Q: What does B3LYP-D4/C-PCM give for the first intermediate along the water-hydrolysis pathway of the Si-O bond of Si(OH)2F-OSi(OH)3 (SiO2 cluster) in aqueous solution (1 further explicit water, in pure water, associative path; at this point: adduct)?
A: The Si–O_LG distance (LG: leaving group) is 1.641 Å.